| crystal | symmetry | system | measured | theory | result |
|---|---|---|---|---|---|
| NiV2F12 | P21 | - | - | r2SCAN+U+rVV10 | ρ_calc 3.63 g/cm^3; energy above the convex hull of competing phases -19 meV/atom |
| bismuth selenide Bi20Se3 | P-3m1 | - | - | r2SCAN+D4 | ρ_calc 9.22 g/cm^3; energy above the convex hull of competing phases 11 meV/atom; DOS at the Fermi level 0.11 per eV per atom |
| CdZn2BeS4 | Pmn21 | - | - | DFT (r2SCAN) | ρ_calc 4.08 g/cm^3; energy above the convex hull of competing phases 16 meV/atom; cohesive energy per atom 3.44 eV atom⁻¹ |
| La-Mg-Ni-Zn compound La3Mg3Ni2Zn | P-62m | - | - | DFT (r2SCAN) | ρ_calc 5.37 g/cm^3; cohesive energy per atom 3.31 eV atom⁻¹; DOS at the Fermi level 0.672 per eV per atom |
| potassium silver selenide K3AgSe | Pnma | - | - | r2SCAN+rVV10 | ρ_calc 2.41 g/cm^3; energy above the convex hull of competing phases 190 meV/atom; cohesive energy per atom 2.31 eV atom⁻¹ |
| SiSe | P21/c | - | - | r2SCAN+rVV10 | ρ_calc 3.63 g/cm^3; energy above the convex hull of competing phases 47 meV/atom; cohesive energy per atom 4.09 eV atom⁻¹ |
| La2SnSb2Te2Se | P4/nmm | - | - | r2SCAN+rVV10 | ρ_calc 6.75 g/cm^3; cohesive energy per atom 4.43 eV atom⁻¹; DOS at the Fermi level 0.235 per eV per atom |
| Ni6B5 | Cmcm | - | - | DFT (r2SCAN) | ρ_calc 7.51 g/cm^3; energy above the convex hull of competing phases 36 meV/atom; cohesive energy per atom 5.59 eV atom⁻¹; DOS at the Fermi level 0.34 per eV per atom |
| hcp La | P63/mmc | no spin | La (hexagonal close-packed, P63/mmc): density 6.17 g/cm³ (293 K); La (hexagonal, P63/mmc): cohesive energy 4.47 eV per atom | r2SCAN+rVV10 | ρ_calc 6.26 g/cm^3; cohesive energy per atom 4.20 eV atom⁻¹; DOS at the Fermi level 1.744 per eV per atom |
| thulium magnesium sulfide Tm6MgS8 | Fm-3m | - | - | DFT (r2SCAN) | ρ_calc 6.87 g/cm^3; energy above the convex hull of competing phases 4 meV/atom; DOS at the Fermi level 0.24 per eV per atom |
| Sc-Ir-Hg compound Sc4Ir3Hg2 | I4/mmm | - | - | DFT (r2SCAN) | ρ_calc 11.68 g/cm^3; energy above the convex hull of competing phases 3 meV/atom; cohesive energy per atom 5.13 eV atom⁻¹; DOS at the Fermi level 0.25 per eV per atom |
| titanium gold nitride Ti3Au2N2 | R-3m | - | - | DFT (r2SCAN) | ρ_calc 10.36 g/cm^3; energy above the convex hull of competing phases 51 meV/atom; cohesive energy per atom 5.62 eV atom⁻¹; DOS at the Fermi level 0.51 per eV per atom |